First-principles data

Y3ZnGa3Ge2 in P-62m by r²SCAN -> mean Bader basin volume (Y) 16.2 Å³, mean Bader basin volume (Zn) 17.1 Å³, mean Bader basin volume (Ga) 20.5 Å³, mean Bader basin volume (Ge) 26.3 Å³
Li7OF5 in Cmcm by r2SCAN shifted to the HSE06 gap -> refractive index at 589 nm (along a) 1.43, refractive index at 589 nm (along b) 1.46, refractive index at 589 nm (along c) 1.46
Zn2Te3O7(TeO3) in Pnma by r²SCAN -> nearest neighbours (Te–O) 1.88 Å, nearest neighbours (Zn–O) 2.04 Å
La2FeZnC in P4/mmm by r²SCAN -> elastic constant (C11) 154 GPa, elastic constant (C12) 34.8 GPa, elastic constant (C13) 27.2 GPa, elastic constant (C33) 203 GPa, elastic constant (C44) 30.7 GPa, elastic constant (C66) 18.1 GPa
NaIrCl6 in C2/c by r2SCAN+rVV10 -> distance to the next valence band of its spin 0.13 eV
NbFe4Zn in F-43m by r²SCAN -> site moments (Nb) -1.03 μB, site moments (Fe) 2.27 μB, site moments (Zn) -0.10 μB
Mn6Rh5Pd in Cmmm by r²SCAN -> nearest neighbours (Mn–Rh) 2.61 Å, nearest neighbours (Mn–Pd) 2.64 Å
CuAuGa2O4 in P-6m2 by r²SCAN -> volume 11.5 Å³ per atom
Ba3AcMn2O8 in Amm2 by HSE06 -> calculated band gap 0.00 eV
Ta3W2Mo3 in Immm by r²SCAN -> unscreened plasma energy of free electrons 6.69 eV, least unscreened plasma energy over polarisations 5.52 eV, lowest plasmon 15.26 eV, plasmonic quality −ε1/ε2 at 633 nm 0.13, sunlight absorbed by an opaque piece 36 %, daylight through a 10 nm film 19 %
MgPd8Cu2 in C2/m by r²SCAN -> field gradient Vzz (Mg) 0.10 ×10²¹ V/m², field gradient's asymmetry (Mg) 0.71, quadrupole coupling size (Mg) 0.490 MHz, highest NQR line (Mg) 0.136 MHz, field gradient Vzz (Cu) -0.65 ×10²¹ V/m², field gradient's asymmetry (Cu) 0.71
K3Ce2ThSe6 in C2/m by r2SCAN+rVV10 -> sizes of spin moments (with spin-orbit coupling, Ce) 1.13 μB
Sr6Rh2Ag in P-31m by r²SCAN -> interband ε2 (3 eV) 4.8, interband ε2 (5 eV) 1.8
Sr3Nb2O7 in I4/mmm by r²SCAN -> elastic constant (C11) 322 GPa, elastic constant (C12) 73.8 GPa, elastic constant (C13) 89.0 GPa, elastic constant (C33) 275 GPa, elastic constant (C44) 62.7 GPa, elastic constant (C66) 57.6 GPa
LaNiN in P42/mmc by r²SCAN -> shear modulus 47.0 GPa, Young's modulus 126 GPa, Poisson ratio 0.34, density 7.12 g/cm³, hydrostatic bulk modulus 132 GPa, universal anisotropy index 0.81
Co2As2O5 in P-1 by r2SCAN+U -> volume 13.5 Å³ per atom